Within r2SCAN's bands fitted to HSE06's (with spin-orbit coupling), tetragonal SnIn₂ZnP₄ [I-42m] is found to have an Eg of the adopted band structure in HSE06 with spin-orbit interaction of 1.49 eV. Within r2SCAN's bands fitted to HSE06's (with spin-orbit coupling), Sr2Sn [Pnma] is found to have an Eg of the adopted band structure in HSE06 with spin-orbit interaction of 0.57 eV. tetragonal CdBeGe₂P₄ [I-4] was studied in r2SCAN's bands fitted to HSE06's (with spin-orbit coupling), where its Eg of the adopted band structure in HSE06 with spin-orbit interaction equals 1.69 eV. orthorhombic SnCaBa [Pnma] (temperature: 900, bands: hse06, carriers: electrons, doping: 19) was studied in r2SCAN's bands fitted to HSE06's (with spin-orbit coupling), where its Eg of the adopted band structure in HSE06 with spin-orbit interaction equals 0.54 eV. Within r2SCAN's bands fitted to HSE06's (with spin-orbit coupling), Ba2YInTe5 [Cmc21] is found to have an Eg of the adopted band structure in HSE06 with spin-orbit interaction of 1.18 eV. Within r2SCAN's bands fitted to HSE06's (with spin-orbit coupling), AlS [R3m] is found to have an Eg of the adopted band structure in HSE06 with spin-orbit interaction of 2.38 eV. orthorhombic Ni₃Nb₂Se₈ [Pbam] (temperature: 300, bands: hse06, carriers: electrons, doping: 19) was studied in r2SCAN's bands fitted to HSE06's (with spin-orbit coupling), where its Eg of the adopted band structure in HSE06 with spin-orbit interaction equals 0.62 eV. Within r2SCAN's bands fitted to HSE06's (with spin-orbit coupling), tetragonal LaNaSe₄ [P4/nbm] is found to have an Eg of the adopted band structure in HSE06 with spin-orbit interaction of 1.44 eV. Within r2SCAN's bands fitted to HSE06's (with spin-orbit coupling), tetragonal Al₂SiTe [I-42d] is found to have an Eg of the adopted band structure in HSE06 with spin-orbit interaction of 1.46 eV. Within r2SCAN's bands fitted to HSE06's (with spin-orbit coupling), Cu2ZnSiTeS3 [Cm] is found to have an Eg of the adopted band structure in HSE06 with spin-orbit interaction of 1.84 eV. Within r2SCAN's bands fitted to HSE06's (with spin-orbit coupling), scheelite-type WCaO₄ is found to have an Eg of the adopted band structure in HSE06 with spin-orbit interaction of 5.79 eV. Within r2SCAN's bands fitted to HSE06's (with spin-orbit coupling), tetragonal Ga₂BiSe₄ [P4/nnc] is found to have an Eg of the adopted band structure in HSE06 with spin-orbit interaction of 1.95 eV. Within r2SCAN's bands fitted to HSE06's (with spin-orbit coupling), monoclinic HgAg₂GeTe₃S [Cm] is found to have an Eg of the adopted band structure in HSE06 with spin-orbit interaction of 0.64 eV. Within r2SCAN's bands fitted to HSE06's (with spin-orbit coupling), monoclinic InSbS₄ [P2/m] is found to have an Eg of the adopted band structure in HSE06 with spin-orbit interaction of 1.13 eV. Within r2SCAN's bands fitted to HSE06's (with spin-orbit coupling), hexagonal GaBa₃N₃ [P6₃/m] is found to have an Eg of the adopted band structure in HSE06 with spin-orbit interaction of 1.20 eV. Within r2SCAN's bands fitted to HSE06's (with spin-orbit coupling), monoclinic Al₂Cu₂Te₃Se [C2] is found to have an Eg of the adopted band structure in HSE06 with spin-orbit interaction of 1.91 eV. Within r2SCAN's bands fitted to HSE06's (with spin-orbit coupling), orthorhombic AlCdSbSe [I2₁2₁2₁] (temperature: 600, bands: hse06, carriers: holes, doping: 19) is found to have an Eg of the adopted band structure in HSE06 with spin-orbit interaction of 1.18 eV. Within r2SCAN's bands fitted to HSE06's (with spin-orbit coupling), Al4Sb3As [P-43m] is found to have an Eg of the adopted band structure in HSE06 with spin-orbit interaction of 1.23 eV. tetragonal ZnMgTe₂ [P-4m2] was studied in r2SCAN's bands fitted to HSE06's (with spin-orbit coupling), where its Eg of the adopted band structure in HSE06 with spin-orbit interaction equals 2.25 eV. Within r2SCAN's bands fitted to HSE06's (with spin-orbit coupling), rhombohedral SnPbO₃ [R-3] is found to have an Eg of the adopted band structure in HSE06 with spin-orbit interaction of 4.00 eV. cubic AlIn₇P₈ [F-43m] was studied in r2SCAN's bands fitted to HSE06's (with spin-orbit coupling), where its Eg of the adopted band structure in HSE06 with spin-orbit interaction equals 1.71 eV. Within r2SCAN's bands fitted to HSE06's (with spin-orbit coupling), orthorhombic PtCs₂S₂ [Immm] is found to have an Eg of the adopted band structure in HSE06 with spin-orbit interaction of 2.33 eV. tetragonal Zn₂AgBO₄ [I-42m] was studied in r2SCAN's bands fitted to HSE06's (with spin-orbit coupling), where its Eg of the adopted band structure in HSE06 with spin-orbit interaction equals 2.09 eV. Within r2SCAN's bands fitted to HSE06's (with spin-orbit coupling), calcite-type InBO₃ is found to have an Eg of the adopted band structure in HSE06 with spin-orbit interaction of 4.70 eV. Within r2SCAN's bands fitted to HSE06's (with spin-orbit coupling), SiS2 [P21/c] is found to have an Eg of the adopted band structure in HSE06 with spin-orbit interaction of 4.07 eV. Within r2SCAN's bands fitted to HSE06's (with spin-orbit coupling), NaAs [P212121] is found to have an Eg of the adopted band structure in HSE06 with spin-orbit interaction of 1.13 eV. monoclinic In₂Cu₂TeS₃ [C2] was studied in r2SCAN's bands fitted to HSE06's (with spin-orbit coupling), where its Eg of the adopted band structure in HSE06 with spin-orbit interaction equals 1.12 eV. CaFe2O4-type La₂BaO₄ was studied in r2SCAN's bands fitted to HSE06's (with spin-orbit coupling), where its Eg of the adopted band structure in HSE06 with spin-orbit interaction equals 4.50 eV. monoclinic GeSi₂S₆ [C2/c] was studied in r2SCAN's bands fitted to HSE06's (with spin-orbit coupling), where its Eg of the adopted band structure in HSE06 with spin-orbit interaction equals 2.80 eV. Within r2SCAN's bands fitted to HSE06's (with spin-orbit coupling), LiCl [P63mc] is found to have an Eg of the adopted band structure in HSE06 with spin-orbit interaction of 7.39 eV. Within r2SCAN's bands fitted to HSE06's (with spin-orbit coupling), BaCdSe2 [Pnma] is found to have an Eg of the adopted band structure in HSE06 with spin-orbit interaction of 2.06 eV. rhombohedral CdPb₃Se₄ [R-3m] (temperature: 600, bands: hse06, carriers: electrons, doping: 19) was studied in r2SCAN's bands fitted to HSE06's (with spin-orbit coupling), where its Eg of the adopted band structure in HSE06 with spin-orbit interaction equals 0.43 eV.